Simulation summary

Formula & Space group & Case & Theory & Result \\
\hline
C11b Cr2Al & I4/mmm & at 4 GPa & HSEsol & computed bandgap energy 0.00 eV \\
ReNb₂TaS₈ & P-6m2 & - & rev-vdW-DF2 & near-Fermi-level density of states (DOS, window half-width ≈ 0.4 eV) 0.647 states/eV per atom \\